First-principles data

According to HSE06 ΔSCF on r2SCAN+rVV10 geometries, an Al atom (in AlCl2; bonded to 2 Cl, and to 3 O of the surface) of the adsorbed product of the step O-H* + AlCl3 → O-AlCl2* + HCl on hydroxylated alpha-phase Al2O3 (0001) with 15.3 × 10¹⁴ bridging OH groups per cm² (coverage = 0.73/nm2) (remark: its lab check passed, but had no case like this; the product may have lower forms) has an Al 2p3/2 chemical shift referenced to the substrate's own Al 2p3/2 line of 1.20 eV.